DFT results

A nanosheet of Cl6Cu2Sn (R-3) (1 ML) was studied in HSE06+D3, where its conduction band minimum below the vacuum level equals 4.52 eV.
Within WC, the (10-10) Se3Sn2Sr surface (P-3m1) (11.1 Å thick layer) is found to have a conduction band minimum below the vacuum level of 4.29 eV.